crystal, symmetry, system, method, remark, result
MnAl4, Cm, "(010) surface, ending in Mn over Al and, on the other side, ending in Al over Al and Al", r2SCAN, -, surface energy averaged over both terminations 1.24 J m⁻²; mean tensile surface stress averaged over in-plane directions 0.9 N/m
ScSbS3, P21/m, "(001) surface, ending in 2 S over Sb, from the bulk band edges", HSE06, -, CBM depth below vacuum 4.55 eV
CaPtAl intermetallic, Pnma, "point defect V_Al^0, Al-rich", r2SCAN, -, defect formation energy without geometry optimisation 2.32 eV; ΔM_tot 0.0 Bohr magnetons
Ti5C4N, R-3m, -, r2SCAN, -, mean atomic volume 10.0 Å³ per atom
potassium cobalt selenide (K6CoSe4), P6_3mc, "(10-10) face, K-terminated, with 2 K beneath, from the bulk band edges", HSE06, -, ionisation energy 3.27 eV
Mo2SbS2, P21/m, "(100) surface, ending in Mo over S", r2SCAN, -, WF 3.70 eV
Sr2RhO4 (distrontium rhodate), I4_1/acd, "(001) face, O-terminated, with Sr beneath", r2SCAN, -, WF 2.89 eV
sodium tantalum oxide (NaTa3O8), Ibam, "point defect Mn_Ta, site 8j at 0.24 0.26 0", HSE06, -, E(2-/3-) - E_VBM 3.34 eV; E_CBM - E(2-/3-) 0.90 eV
lithium barium nitride (LiBa2N), P4_2/nmc, "(101) face, Li-terminated, with 2 Ba beneath", r²SCAN+rVV10, -, surface energy γ 0.36 J m⁻²
CdAlSbSe, R3m, "(11-20) surface, ending in CdAlSbSe over CdAlSbSe", r²SCAN+rVV10, -, outward displacement of the outermost Sb atoms relative to the slab centre 0.35 Å; outward displacement of the outermost Al atoms relative to the slab centre -0.53 Å; outward displacement of the outermost Se atoms relative to the slab centre 0.08 Å; outward displacement of the outermost Cd atoms relative to the slab centre -0.55 Å
ZnGeAsP, R3m, "(01-12) surface, ending in Zn over Ge", r2SCAN, -, WF 5.03 eV
SiSeS, Cmmm, point defect Fe_Si, r²SCAN+rVV10 with HSE06 band edges, further charges may be stable, luminescence band width at 300 K for capture of an electron by the defect with charge 0 0.36 eV